Formula  Symmetry  System  Functional  Remark  Result
In3Al2P5  Imm2  -  GGA-PBEsol  -  B0 75 GPa
tetragonal CuSi₂  I4/mcm, No. 140  -  r2SCAN meta-GGA  -  mean atomic volume 14 Å³ per atom
Pb2HfTiO6  Fm-3m  -  r2SCAN meta-GGA  -  E_f -2.6 eV atom⁻¹
Pb2CuTlO5  P4/mmm  -  MACE-MPA-0 (machine-learned potential)  without LO-TO splitting  highest optical phonon frequency at Γ 588 1/cm
rhombohedral Al₂PAs  R3m, No. 160  -  GGA-PBE  -  lowest optical phonon frequency at Γ (imaginary shown as negative) 90.37 1/cm; orientationally averaged electronic relative permittivity εr,∞ 8.762; static refractive index n(0) averaged over directions 2.960; birefringence Δn (ne − no) 0.000
tetragonal MnCoPd₃Ni₃  P-4m2, No. 115  -  MACE-MPA-0 (machine-learned potential)  not the ground state  mean atomic volume 13 Å³ per atom
hexagonal CrTi₆C₄Nb  P-6m2, No. 187  -  r2SCAN meta-GGA  -  magnetic moment per atom 0.2 μB per atom
monoclinic SnSi₅Ge₆  Cm, No. 8  uniaxially strained by +2.4% along [100]  GGA-PBE  -  energy relative to the unstrained structure 5.405 meV per atom; uniaxial normal stress (compression negative) 3.144 GPa
tetragonal TiTaNbCo₉  P4mm, No. 99  +3% biaxial strain parallel to (110)  GGA-PBEsol  -  (110) out-of-plane strain -1.718 %
trigonal Nb₂S₂SeTe  P3m1, No. 156  P3m1 atomic arrangement with 8% mixed pairs  PBE+D3(BJ)  -  unit-cell parameter a 3.419 Å; lattice parameter c 12.30 Å; ρ 6.090 g/cm3; average nearest-neighbor distance 2.533 Å
VW7N8  P3m1  +1.5% uniaxial strain along [0001]  AM05  -  DOS near EF (about ±0.4 eV) 0.437 states/eV per atom
hexagonal SrMg₄Ti  P-6m2, No. 187  -  SevenNet-l3i5 (machine-learned potential)  without LO-TO splitting  highest optical phonon frequency at Γ 320 1/cm